Simulation summary

Compound  Case  Functional  Remark  Result
bare Ru(0001)  MoCl5 adsorbed on a full inhibitor layer of butanal (bound by butanal → C4H7O* + ½ H2; 3.8 per nm²), less one molecule per cell,, 1.57 nm² cell, gas at 10 Pa  transition-state theory on r2SCAN+rVV10  not checked against measurements; the inhibitors move aside, over an unknown barrier; with estimated vibrations  log₁₀ of the equilibrium fractional surface coverage of the undissociated molecule at 400 °C, reactions excluded 0.0
H(ads) on the (Al,Ni)-terminated (110) face of NiAl  hydrogen coverage of 1.4 nm⁻², most stable position  rev-vdW-DF2  -  maximal displacement magnitude among host atoms 0.08 Å; energy cost of distorting the host lattice 0.06 eV